Relaxed structures from a DFT study of these cases:
- atomic B on the Si-terminated NiSi2(111) surface; 2.0 B atoms/nm²
- subsurface interstitial B under the Si-terminated NiSi2(111) surface; 2.0 B atoms/nm²
- inward diffusion of B at the Si-terminated NiSi2(111) surface; 2.0 B atoms/nm²
- outward diffusion of B at the Si-terminated NiSi2(111) surface; 2.0 B atoms/nm²
- the transition state for diffusion of B into the Si-terminated NiSi2(111) surface; 2.0 B atoms/nm²

They can include metastable forms, forms that only their symmetry keeps from distorting, and reference structures, such as a clean host or a free molecule. Many lattices were held, and may come from another functional. Learned potentials proposed many of the starting structures, and made any amorphous part.

A slab (1 B, 16 Ni and 32 Si atoms), relaxed in rev-vdW-DF2 with the first 16 atoms held:
49
Lattice="7.6835 0 0 -3.8417 6.6541 0 0 0 24.5" pbc="T T F"
Si 0 2.218 5.5
Si 3.842 2.218 5.5
Si -1.921 5.545 5.5
Si 1.921 5.545 5.5
Ni 1.921 1.109 6.284
Ni 5.763 1.109 6.284
Ni 0 4.436 6.284
Ni 3.842 4.436 6.284
Si 0 0 7.068
Si 3.842 0 7.068
Si -1.921 3.327 7.068
Si 1.921 3.327 7.068
Si 1.921 1.109 8.637
Si 5.763 1.109 8.637
Si 0 4.436 8.637
Si 3.842 4.436 8.637
Ni 0 0 9.438
Ni 3.842 0 9.368
Ni -1.921 3.327 9.438
Ni 1.921 3.327 9.438
Si 0 2.218 10.233
Si 3.842 2.194 10.216
Si -1.9 5.557 10.216
Si 1.9 5.557 10.216
Si 3.842 -0.001 11.742
Si 0 0.015 11.807
Si -1.908 3.32 11.807
Si 1.908 3.319 11.807
Ni 0 2.218 12.579
Ni 3.842 2.163 12.559
Ni -1.874 5.572 12.559
Ni 1.874 5.572 12.559
Si 3.842 4.436 13.079
Si 1.908 1.117 13.451
Si 5.776 1.117 13.451
Si 0 4.42 13.451
Si 0.001 2.218 15.048
Si 3.842 2.166 14.982
Si -1.875 5.571 14.982
Si 1.876 5.572 14.982
Ni 3.842 4.436 15.235
Ni 1.915 1.113 15.796
Ni 5.77 1.113 15.796
Ni 0 4.428 15.796
Si 3.842 0 16.606
Si 2.128 3.447 16.633
Si 5.556 3.447 16.633
Si 3.843 6.416 16.634
B 3.842 4.436 17.29

A slab (1 B, 16 Ni and 32 Si atoms), relaxed in rev-vdW-DF2 with the first 16 atoms held:
49
Lattice="7.6835 0 0 -3.8417 6.6541 0 0 0 24.5" pbc="T T F"
Si 0 2.218 5.5
Si 3.842 2.218 5.5
Si -1.921 5.545 5.5
Si 1.921 5.545 5.5
Ni 1.921 1.109 6.284
Ni 5.763 1.109 6.284
Ni 0 4.436 6.284
Ni 3.842 4.436 6.284
Si 0 0 7.068
Si 3.842 0 7.068
Si -1.921 3.327 7.068
Si 1.921 3.327 7.068
Si 1.921 1.109 8.637
Si 5.763 1.109 8.637
Si 0 4.436 8.637
Si 3.842 4.436 8.637
Ni 3.848 0.003 9.428
Ni 1.917 3.325 9.408
Ni 5.76 3.33 9.423
Ni 3.843 6.65 9.424
Si -0.003 2.216 10.211
Si 3.836 2.226 10.228
Si -1.916 5.548 10.234
Si 1.925 5.536 10.229
Si 3.864 0.013 11.79
Si -1.925 3.343 11.785
Si 1.907 3.318 11.768
Si -3.83 6.64 11.786
Ni -0.017 2.207 12.55
Ni 3.828 2.258 12.579
Ni 1.947 5.512 12.58
Ni -1.882 5.567 12.588
Si 5.715 1.081 13.317
Si 1.922 1.132 13.361
Si 0.02 4.423 13.363
Si 3.896 4.467 13.383
Si -0.133 2.14 14.882
Si 3.751 2.259 14.988
Si 1.91 5.444 14.99
Si -1.9 5.557 14.99
Ni 5.635 1.034 15.609
Ni 1.832 1.191 15.675
Ni 0.026 4.314 15.678
Ni 3.885 4.462 15.699
B 2.125 3.441 16.072
Si -0.071 6.61 16.416
Si 7.622 0.074 16.476
Si 5.793 3.235 16.475
Si 0.839 2.7 17.408

A slab (1 B, 16 Ni and 32 Si atoms), relaxed in rev-vdW-DF2 with the first 16 atoms held:
49
Lattice="7.6835 0 0 -3.8417 6.6541 0 0 0 24.5" pbc="T T F"
Si 0 2.218 5.5
Si 3.842 2.218 5.5
Si -1.921 5.545 5.5
Si 1.921 5.545 5.5
Ni 1.921 1.109 6.284
Ni 5.763 1.109 6.284
Ni 0 4.436 6.284
Ni 3.842 4.436 6.284
Si 0 0 7.068
Si 3.842 0 7.068
Si -1.921 3.327 7.068
Si 1.921 3.327 7.068
Si 1.921 1.109 8.637
Si 5.763 1.109 8.637
Si 0 4.436 8.637
Si 3.842 4.436 8.637
Ni 3.837 0.003 9.437
Ni 1.922 3.326 9.415
Ni 5.758 3.33 9.437
Ni -3.825 6.644 9.402
Si 0.003 2.205 10.194
Si 3.836 2.222 10.232
Si 1.934 5.549 10.194
Si -1.92 5.544 10.258
Si 3.828 0.021 11.802
Si 1.913 3.331 11.776
Si 5.737 3.327 11.802
Si -3.823 6.643 11.764
Ni -0.011 2.193 12.508
Ni 1.936 5.566 12.508
Ni 3.806 2.238 12.603
Ni -1.931 5.55 12.651
Si 0.005 4.433 13.208
Si 5.744 1.119 13.322
Si 1.893 1.113 13.406
Si 3.824 4.457 13.407
Si 0.019 2.187 14.908
Si 1.959 5.544 14.907
Si 3.813 2.234 14.988
Si -1.904 5.535 15.118
B 0.32 4.252 15.169
Ni 5.76 1.11 15.635
Ni 1.915 1.139 15.721
Ni 3.813 4.426 15.721
Si 7.651 0.018 16.51
Si 1.763 3.418 16.515
Si 3.857 0.237 16.655
Si 5.563 3.192 16.656
Ni -0.484 4.713 16.84

A slab (1 B, 16 Ni and 32 Si atoms), relaxed in rev-vdW-DF2 with the first 16 atoms held:
49
Lattice="7.6835 0 0 -3.8417 6.6541 0 0 0 24.5" pbc="T T F"
Si 0 2.218 5.5
Si 3.842 2.218 5.5
Si -1.921 5.545 5.5
Si 1.921 5.545 5.5
Ni 1.921 1.109 6.284
Ni 5.763 1.109 6.284
Ni 0 4.436 6.284
Ni 3.842 4.436 6.284
Si 0 0 7.068
Si 3.842 0 7.068
Si -1.921 3.327 7.068
Si 1.921 3.327 7.068
Si 1.921 1.109 8.637
Si 5.763 1.109 8.637
Si 0 4.436 8.637
Si 3.842 4.436 8.637
Ni 3.842 0.009 9.435
Ni -1.913 3.339 9.422
Ni 1.913 3.339 9.422
Ni 3.842 6.621 9.422
Si 0 2.178 10.19
Si 3.842 2.248 10.207
Si 1.901 5.55 10.262
Si -1.901 5.55 10.263
Si 3.842 0.152 11.804
Si -1.907 3.344 11.755
Si 1.908 3.342 11.754
Si 3.841 6.546 11.773
Ni -0.002 2.033 12.512
Ni 3.842 2.364 12.578
Ni -1.833 5.597 12.66
Ni 1.832 5.593 12.659
Si 0.003 4.077 13.216
Si 1.962 1.159 13.393
Si 5.721 1.157 13.392
Si 3.842 4.525 13.401
B -0.007 5.864 13.952
Si -0.001 2.24 14.963
Si 3.842 2.32 14.954
Si -2.043 5.621 15.049
Si 2.042 5.621 15.047
Ni 0.001 4.459 15.597
Ni 1.871 1.206 15.713
Ni 5.811 1.205 15.712
Ni 3.842 4.463 15.774
Si 3.842 0.063 15.979
Si -1.887 3.389 16.444
Si 1.887 3.389 16.444
Si -0.001 0.088 16.555

A slab (1 B, 16 Ni and 32 Si atoms), relaxed in rev-vdW-DF2 with the first 16 atoms held:
49
Lattice="7.6835 0 0 -3.8417 6.6541 0 0 0 24.5" pbc="T T F"
Si 0 2.218 5.5
Si 3.842 2.218 5.5
Si -1.921 5.545 5.5
Si 1.921 5.545 5.5
Ni 1.921 1.109 6.284
Ni 5.763 1.109 6.284
Ni 0 4.436 6.284
Ni 3.842 4.436 6.284
Si 0 0 7.068
Si 3.842 0 7.068
Si -1.921 3.327 7.068
Si 1.921 3.327 7.068
Si 1.921 1.109 8.637
Si 5.763 1.109 8.637
Si 0 4.436 8.637
Si 3.842 4.436 8.637
Ni 0.002 0.004 9.427
Ni -1.921 3.327 9.424
Ni 1.918 3.323 9.426
Ni 0.003 6.653 9.413
Si -0.002 2.219 10.238
Si 3.842 2.214 10.218
Si -1.917 5.547 10.218
Si 1.921 5.545 10.218
Si 0.003 0.001 11.781
Si -1.913 3.323 11.779
Si 1.921 3.325 11.78
Si 0.006 6.651 11.774
Ni 0.009 2.213 12.62
Ni 3.853 2.214 12.558
Ni -1.91 5.539 12.559
Ni 1.923 5.543 12.557
Si 1.908 1.118 13.304
Si 5.794 1.129 13.343
Si -0.002 4.398 13.345
Si 3.852 4.432 13.33
B -0.245 2.354 14.816
Si 3.725 2.179 14.923
Si 1.894 5.56 14.905
Si -1.939 5.67 14.924
Ni 5.72 1.107 15.59
Ni 1.632 1.281 15.558
Ni 3.89 4.416 15.627
Ni -0.015 4.466 15.594
Si -1.893 3.31 16.187
Si 3.746 0.055 16.407
Si 1.983 3.454 16.407
Si 3.762 6.554 16.398
Si 0.032 2.213 17.2

A slab (1 B, 16 Ni and 32 Si atoms), relaxed in rev-vdW-DF2 with the first 16 atoms held:
49
Lattice="7.6835 0 0 -3.8417 6.6541 0 0 0 24.5" pbc="T T F"
Si 0 2.218 5.5
Si 3.842 2.218 5.5
Si -1.921 5.545 5.5
Si 1.921 5.545 5.5
Ni 1.921 1.109 6.284
Ni 5.763 1.109 6.284
Ni 0 4.436 6.284
Ni 3.842 4.436 6.284
Si 0 0 7.068
Si 3.842 0 7.068
Si -1.921 3.327 7.068
Si 1.921 3.327 7.068
Si 1.921 1.109 8.637
Si 5.763 1.109 8.637
Si 0 4.436 8.637
Si 3.842 4.436 8.637
Ni 3.835 0.002 9.426
Ni -1.894 3.342 9.405
Ni 1.92 3.32 9.426
Ni 3.833 6.649 9.418
Si 3.89 2.246 10.198
Si 1.888 5.526 10.227
Si -0.013 2.191 10.252
Si -1.951 5.547 10.253
Si 3.734 0.023 11.758
Si 1.888 3.225 11.757
Si -1.896 3.34 11.782
Si 3.664 6.55 11.777
B 2.212 1.279 12.457
Ni -0.089 2.088 12.644
Ni 3.955 2.284 12.598
Ni 1.724 5.433 12.605
Ni -2.078 5.529 12.646
Si 5.654 1.001 13.432
Si -0.154 4.346 13.417
Si 3.693 4.395 13.433
Si 1.311 0.755 14.009
Si 3.635 2.099 15.007
Si 1.747 5.445 14.998
Si -0.256 2.158 15.149
Si -2.1 5.352 15.15
Ni 5.556 0.989 15.767
Ni -0.157 4.345 15.765
Ni 3.635 4.317 15.768
Ni 1.727 0.997 16.111
Si 1.749 3.256 16.549
Si -0.147 6.54 16.549
Si 5.526 3.19 16.577
Si 3.572 6.498 16.588

A slab (1 B, 16 Ni and 32 Si atoms), relaxed in rev-vdW-DF2 with the first 16 atoms held:
49
Lattice="7.6835 0 0 -3.8417 6.6541 0 0 0 24.5" pbc="T T F"
Si 0 2.218 5.5
Si 3.842 2.218 5.5
Si -1.921 5.545 5.5
Si 1.921 5.545 5.5
Ni 1.921 1.109 6.284
Ni 5.763 1.109 6.284
Ni 0 4.436 6.284
Ni 3.842 4.436 6.284
Si 0 0 7.068
Si 3.842 0 7.068
Si -1.921 3.327 7.068
Si 1.921 3.327 7.068
Si 1.921 1.109 8.637
Si 5.763 1.109 8.637
Si 0 4.436 8.637
Si 3.842 4.436 8.637
Ni 3.843 -0.001 9.415
Ni 7.682 -0.001 9.415
Ni -1.921 3.328 9.411
Ni 1.921 3.328 9.415
Si -0.015 2.226 10.24
Si 3.857 2.226 10.241
Si -1.921 5.529 10.241
Si 1.921 5.545 10.239
Si 0.029 0.017 11.751
Si 3.812 0.017 11.751
Si -1.921 3.327 11.822
Si 1.92 3.291 11.751
B 1.92 1.113 12.202
Ni 1.92 5.542 12.603
Ni -0.021 2.227 12.653
Ni 3.861 2.227 12.654
Ni -1.921 5.526 12.654
Si 5.762 1.093 13.438
Si 0.011 4.441 13.437
Si 3.83 4.441 13.437
Si 1.92 1.103 14.083
Si 1.92 5.544 14.996
Si -0.033 2.235 15.115
Si 3.873 2.234 15.115
Si -1.922 5.505 15.116
Ni 5.762 1.091 15.794
Ni 0.013 4.443 15.792
Ni 3.826 4.443 15.792
Ni 1.92 1.108 16.207
Si 5.762 3.325 16.566
Si 1.92 3.401 16.606
Si 0.065 6.614 16.607
Si 3.775 6.614 16.608

A slab (1 B, 16 Ni and 32 Si atoms), relaxed in rev-vdW-DF2 with the first 16 atoms held:
49
Lattice="7.6835 0 0 -3.8417 6.6541 0 0 0 24.5" pbc="T T F"
Si 0 2.218 5.5
Si 3.842 2.218 5.5
Si -1.921 5.545 5.5
Si 1.921 5.545 5.5
Ni 1.921 1.109 6.284
Ni 5.763 1.109 6.284
Ni 0 4.436 6.284
Ni 3.842 4.436 6.284
Si 0 0 7.068
Si 3.842 0 7.068
Si -1.921 3.327 7.068
Si 1.921 3.327 7.068
Si 1.921 1.109 8.637
Si 5.763 1.109 8.637
Si 0 4.436 8.637
Si 3.842 4.436 8.637
Ni 3.841 0.003 9.431
Ni 1.922 3.327 9.438
Ni 5.76 3.326 9.431
Ni -3.826 6.645 9.408
Si -0.016 2.219 10.224
Si -1.852 5.505 10.243
Si 1.912 5.558 10.224
Si 3.873 2.2 10.262
B 6.768 0.528 11.302
Si -1.779 3.193 11.818
Si 2.044 3.255 11.799
Si 0.185 6.597 11.818
Si -3.282 6.329 12.097
Ni 0.161 2.053 12.626
Ni 3.94 2.16 12.647
Ni 2.143 5.486 12.626
Ni -1.523 5.314 12.749
Si 5.855 1.055 13.379
Si 2.141 0.983 13.487
Si 0.327 4.246 13.462
Si 4.059 4.306 13.487
Si 0.239 2.052 15.019
Si 2.182 5.417 15.019
Si 4.066 2.086 15.064
Si -1.635 5.377 15.096
Ni 5.993 0.973 15.72
Ni 2.164 0.952 15.778
Ni 0.294 4.264 15.761
Ni 4.096 4.3 15.779
Si -1.656 3.176 16.489
Si 2.187 3.171 16.498
Si -3.618 6.522 16.481
Si 0.261 6.496 16.49

A slab (1 B, 16 Ni and 32 Si atoms), relaxed in rev-vdW-DF2 with the first 16 atoms held:
49
Lattice="7.6835 0 0 -3.8417 6.6541 0 0 0 24.5" pbc="T T F"
Si 0 2.218 5.5
Si 3.842 2.218 5.5
Si -1.921 5.545 5.5
Si 1.921 5.545 5.5
Ni 1.921 1.109 6.284
Ni 5.763 1.109 6.284
Ni 0 4.436 6.284
Ni 3.842 4.436 6.284
Si 0 0 7.068
Si 3.842 0 7.068
Si -1.921 3.327 7.068
Si 1.921 3.327 7.068
Si 1.921 1.109 8.637
Si 5.763 1.109 8.637
Si 0 4.436 8.637
Si 3.842 4.436 8.637
Ni 3.873 0.009 9.379
Ni 1.882 3.355 9.45
Ni 0.009 0.048 9.47
Ni 5.714 3.253 9.473
Si -1.863 5.413 9.879
Si 3.738 2.244 10.318
Si 1.866 5.59 10.287
Si -0.035 2.242 10.351
B -2.503 6.63 11.184
Si 3.311 0.234 11.8
Si 1.608 3.479 11.863
Si 5.461 3.476 11.909
Si 7.24 0.156 12.047
Ni -0.314 2.367 12.743
Ni 3.482 2.409 12.742
Ni 1.444 5.735 12.652
Ni -2.386 5.614 12.952
Si 5.379 1.315 13.49
Si -0.404 4.59 13.503
Si 1.579 1.273 13.639
Si 3.366 4.581 13.585
Si -0.379 2.428 15.121
Si 3.449 2.425 15.143
Si 1.507 5.738 15.074
Si -2.336 5.751 15.225
Ni 5.379 1.302 15.799
Ni -0.395 4.642 15.848
Ni 3.411 4.637 15.905
Ni 1.527 1.334 15.961
Si 3.467 0.2 16.584
Si 7.273 0.208 16.59
Si 1.501 3.542 16.611
Si 5.367 3.516 16.591

A slab (1 B, 16 Ni and 32 Si atoms), relaxed in rev-vdW-DF2 with the first 16 atoms held:
49
Lattice="7.6835 0 0 -3.8417 6.6541 0 0 0 24.5" pbc="T T F"
Si 0 2.218 5.5
Si 3.842 2.218 5.5
Si -1.921 5.545 5.5
Si 1.921 5.545 5.5
Ni 1.921 1.109 6.284
Ni 5.763 1.109 6.284
Ni 0 4.436 6.284
Ni 3.842 4.436 6.284
Si 0 0 7.068
Si 3.842 0 7.068
Si -1.921 3.327 7.068
Si 1.921 3.327 7.068
Si 1.921 1.109 8.637
Si 5.763 1.109 8.637
Si 0 4.436 8.637
Si 3.842 4.436 8.637
Ni 0 0.013 9.416
Ni 1.923 3.327 9.424
Ni 5.759 3.325 9.422
Ni 0 6.649 9.432
Si -0.003 2.228 10.232
Si 3.842 2.218 10.231
Si -1.93 5.543 10.213
Si 1.931 5.543 10.217
Si -0.003 0.004 11.769
Si 1.926 3.319 11.784
Si 5.762 3.323 11.79
Si 0.024 6.645 11.79
Ni -1.916 5.533 12.543
Ni -0.004 2.216 12.594
Ni 3.847 2.217 12.58
Ni 1.957 5.515 12.551
Si 1.911 1.098 13.213
Si 5.765 1.114 13.307
Si 0.009 4.442 13.294
Si 3.881 4.407 13.419
B -0.096 2.86 14.809
Si 2.064 5.698 14.924
Si 3.519 2.121 14.987
Si -2.026 5.764 14.976
Ni 1.216 1.364 15.33
Ni 6.364 1.267 15.482
Ni -0.01 4.858 15.52
Ni 3.817 4.282 15.735
Si -1.744 3.413 16.176
Si 1.677 3.426 16.244
Si 4.249 0.303 16.349
Si 3.888 6.393 16.642
Si 0.021 2.007 17.454

A slab (1 B, 16 Ni and 32 Si atoms), relaxed in rev-vdW-DF2 with the first 16 atoms held:
49
Lattice="7.6835 0 0 -3.8417 6.6541 0 0 0 24.5" pbc="T T F"
Si 0 2.218 5.5
Si 3.842 2.218 5.5
Si -1.921 5.545 5.5
Si 1.921 5.545 5.5
Ni 1.921 1.109 6.284
Ni 5.763 1.109 6.284
Ni 0 4.436 6.284
Ni 3.842 4.436 6.284
Si 0 0 7.068
Si 3.842 0 7.068
Si -1.921 3.327 7.068
Si 1.921 3.327 7.068
Si 1.921 1.109 8.637
Si 5.763 1.109 8.637
Si 0 4.436 8.637
Si 3.842 4.436 8.637
Ni 3.848 0.003 9.411
Ni 7.672 0.007 9.431
Ni 1.923 3.326 9.439
Ni 5.763 3.32 9.41
Si -0.004 2.222 10.248
Si 3.852 2.212 10.229
Si -1.918 5.543 10.175
Si 1.916 5.547 10.247
Si 3.868 0.003 11.768
Si 7.666 0.012 11.788
Si 1.911 3.333 11.799
Si 5.772 3.304 11.768
Ni -1.901 5.533 12.468
Ni -0.004 2.232 12.627
Ni 3.86 2.206 12.586
Ni 1.911 5.542 12.626
Si 1.932 1.129 13.316
Si 3.831 4.415 13.317
Si 5.78 1.1 13.431
Si -0.022 4.451 13.412
Si -2.116 5.658 14.676
Si 3.9 2.183 14.972
Si 0.035 2.266 15.028
Si 1.906 5.493 15.025
Ni 1.969 1.1 15.638
B 0.112 4.38 15.554
Ni 3.875 4.396 15.642
Ni 5.857 1.056 15.789
Si 1.914 3.33 16.532
Si -3.73 6.589 16.534
Si 3.961 0.146 16.629
Si 5.683 3.145 16.639
Ni -1.466 5.277 16.677

A slab (1 B, 16 Ni and 32 Si atoms), relaxed in rev-vdW-DF2 with the first 16 atoms held:
49
Lattice="7.6835 0 0 -3.8417 6.6541 0 0 0 24.5" pbc="T T F"
Si 0 2.218 5.5
Si 3.842 2.218 5.5
Si -1.921 5.545 5.5
Si 1.921 5.545 5.5
Ni 1.921 1.109 6.284
Ni 5.763 1.109 6.284
Ni 0 4.436 6.284
Ni 3.842 4.436 6.284
Si 0 0 7.068
Si 3.842 0 7.068
Si -1.921 3.327 7.068
Si 1.921 3.327 7.068
Si 1.921 1.109 8.637
Si 5.763 1.109 8.637
Si 0 4.436 8.637
Si 3.842 4.436 8.637
Ni 0 0.014 9.426
Ni 1.922 3.324 9.422
Ni 5.762 3.323 9.421
Ni 0.001 6.643 9.423
Si 3.842 2.201 10.212
Si -1.929 5.539 10.223
Si 1.93 5.539 10.226
Si 0 2.235 10.261
Si -0.003 0.041 11.783
Si 1.924 3.31 11.782
Si 5.759 3.309 11.781
Si -0.001 6.59 11.781
Ni 3.842 2.15 12.534
Ni -1.97 5.521 12.565
Ni 1.965 5.52 12.572
Ni 0 2.289 12.659
Si 3.841 4.352 13.313
Si 1.911 1.086 13.357
Si 5.774 1.087 13.359
Si -0.002 4.521 13.473
Si 3.844 2.085 14.869
Si -2.099 5.483 14.926
Si 2.1 5.48 14.936
Si 0.004 2.055 15.011
Ni 0 5.751 15.601
Ni 1.981 0.973 15.697
Ni 5.708 0.979 15.698
Ni 3.845 4.264 15.66
B 0.009 3.832 16.096
Si 1.945 3.188 16.544
Si 5.752 3.196 16.54
Si 3.844 6.588 16.549
Si 3.846 0.782 17.137

A slab (1 B, 16 Ni and 32 Si atoms), relaxed in rev-vdW-DF2 with the first 16 atoms held:
49
Lattice="7.6835 0 0 -3.8417 6.6541 0 0 0 24.5" pbc="T T F"
Si 0 2.218 5.5
Si 3.842 2.218 5.5
Si -1.921 5.545 5.5
Si 1.921 5.545 5.5
Ni 1.921 1.109 6.284
Ni 5.763 1.109 6.284
Ni 0 4.436 6.284
Ni 3.842 4.436 6.284
Si 0 0 7.068
Si 3.842 0 7.068
Si -1.921 3.327 7.068
Si 1.921 3.327 7.068
Si 1.921 1.109 8.637
Si 5.763 1.109 8.637
Si 0 4.436 8.637
Si 3.842 4.436 8.637
Ni 7.68 0 9.41
Ni -1.915 3.324 9.396
Ni 1.928 3.333 9.442
Ni -0.007 6.652 9.445
Si -0.001 2.216 10.199
Si 3.856 2.224 10.237
Si -1.94 5.531 10.223
Si 1.925 5.555 10.251
Si 5.762 3.308 11.752
Si 1.947 3.352 11.807
Si -0.024 6.637 11.805
Si 3.819 6.653 11.77
Ni 0.017 2.224 12.522
Ni 3.879 2.217 12.596
Ni -1.998 5.485 12.564
Ni 1.912 5.582 12.629
Si 1.964 1.06 13.272
Si -0.028 4.445 13.325
Si 5.797 1.14 13.431
Si 3.762 4.411 13.478
Si 0.159 2.173 14.806
Si -2.051 5.466 14.944
Si 3.915 2.186 15.008
Si 1.851 5.643 15.037
Ni 2.016 1 15.547
Ni -0.098 4.485 15.6
Ni 5.956 1.28 15.792
Ni 3.572 4.375 15.836
Si 0.083 0.025 16.513
Si 3.931 0.06 16.489
Si 1.625 3.072 16.643
B -0.425 2.75 16.749
Si 5.47 3.542 16.701

A slab (1 B, 16 Ni and 32 Si atoms), relaxed in rev-vdW-DF2 with the first 16 atoms held:
49
Lattice="7.6835 0 0 -3.8417 6.6541 0 0 0 24.5" pbc="T T F"
Si 0 2.218 5.5
Si 3.842 2.218 5.5
Si -1.921 5.545 5.5
Si 1.921 5.545 5.5
Ni 1.921 1.109 6.284
Ni 5.763 1.109 6.284
Ni 0 4.436 6.284
Ni 3.842 4.436 6.284
Si 0 0 7.068
Si 3.842 0 7.068
Si -1.921 3.327 7.068
Si 1.921 3.327 7.068
Si 1.921 1.109 8.637
Si 5.763 1.109 8.637
Si 0 4.436 8.637
Si 3.842 4.436 8.637
Ni 0 0.004 9.428
Ni -1.917 3.324 9.427
Ni 1.918 3.325 9.423
Ni -0.002 6.653 9.411
Si 0 2.218 10.24
Si 3.841 2.214 10.216
Si -1.918 5.546 10.22
Si 1.916 5.546 10.217
Si 1.908 3.32 11.775
Si 5.761 3.324 11.781
Si -0.003 6.652 11.772
Si 3.839 6.652 11.783
Ni -0.011 2.209 12.626
Ni 3.829 2.214 12.554
Ni -1.917 5.544 12.562
Ni 1.908 5.535 12.556
Si 1.886 1.127 13.345
Si 5.775 1.118 13.326
Si 3.837 4.434 13.324
Si -0.002 4.391 13.352
B 0.091 2.294 14.808
Si 3.88 2.183 14.909
Si -1.884 5.577 14.912
Si 1.906 5.609 14.911
Ni 1.879 1.151 15.6
Ni 5.914 1.204 15.584
Ni 0.01 4.408 15.606
Ni 3.831 4.432 15.616
Si 1.961 3.361 16.315
Si 3.881 0.037 16.392
Si 5.701 3.407 16.38
Si 3.87 6.56 16.39
Si -0.004 2.217 17.142

A slab (1 B, 16 Ni and 32 Si atoms), relaxed in rev-vdW-DF2 with the first 16 atoms held:
49
Lattice="7.6835 0 0 -3.8417 6.6541 0 0 0 24.5" pbc="T T F"
Si 0 2.218 5.5
Si 3.842 2.218 5.5
Si -1.921 5.545 5.5
Si 1.921 5.545 5.5
Ni 1.921 1.109 6.284
Ni 5.763 1.109 6.284
Ni 0 4.436 6.284
Ni 3.842 4.436 6.284
Si 0 0 7.068
Si 3.842 0 7.068
Si -1.921 3.327 7.068
Si 1.921 3.327 7.068
Si 1.921 1.109 8.637
Si 5.763 1.109 8.637
Si 0 4.436 8.637
Si 3.842 4.436 8.637
Ni 3.841 0.019 9.423
Ni -1.907 3.341 9.432
Ni 1.91 3.342 9.43
Ni 3.842 6.601 9.418
Si 0.001 2.16 10.14
Si 3.845 2.273 10.224
Si -1.892 5.562 10.271
Si 1.887 5.561 10.265
Si 3.835 0.215 11.783
Si -1.83 3.412 11.787
Si 1.847 3.391 11.775
Si 3.823 6.559 11.775
Ni -0.002 2.026 12.443
Ni 3.85 2.445 12.584
Ni 1.82 5.619 12.654
Ni -1.86 5.655 12.66
B 0.033 3.899 12.867
Si 1.956 1.27 13.385
Si 5.729 1.256 13.378
Si 3.833 4.624 13.426
Si -0.023 5.381 14.028
Si -0.007 2.808 14.881
Si 3.831 2.598 14.981
Si -2.022 5.995 15.202
Si 1.984 6.002 15.198
Ni 1.862 1.594 15.676
Ni 5.803 1.602 15.671
Ni 3.82 4.799 15.762
Ni -0.016 5 16.185
Si -0.014 0.48 16.547
Si -1.919 3.725 16.522
Si 1.885 3.721 16.519
Si 3.834 0.62 16.602
